VFeIr2 (Pmmm, No. 47) was studied in TM, where its DOS within ~0.2 eV of EF equals 0.950 states/eV per atom, its average Fermi velocity equals 3.559 10⁵ m/s, its spin polarisation in the vicinity of the Fermi level equals -13.93 % and its maximum atom-resolved spin moment equals 2.597 μ_B.
Within DFT-LDA, ordered Mg0.6Hg0.4Se (I-4m2, No. 119) (ε_biax = +1.5% in the (001) plane) is found to have a calculated band-gap energy of 0.67 eV.
Within r²SCAN, Au2CdSiS2Se2 (C2) is found to have a volume per atom of 23.8 Å³ per atom.
Within HSE, Mg3PdAu5Zn3 (Imm2, No. 44) (+1.5% strain along the [100] axis, no transverse cell relaxation) is found to have a calculated band-gap energy of 0.00 eV.